First-principles data

Task: estimate the GW (G₀W₀@PBE) result for cubic SrTiO3 in Pm-3m (at 20 GPa).
Answer: calculated energy gap 3.56 eV
Experiment gives SrTiO3 (cubic perovskite, Pm-3m) at ambient pressure a band gap of 3.25 eV.